{"formula": "zinc blende BeSe", "case": "under biaxial strain of -2.25% in the (001) plane, other dimensions fixed", "xc": "rSCAN", "hole effective mass (harmonic mean over directions) [m_e]": 0.359, "E_strained − E_unstrained [meV per atom]": 11.01, "⟨σ_∥⟩ (tension positive) [GPa]": -4.660}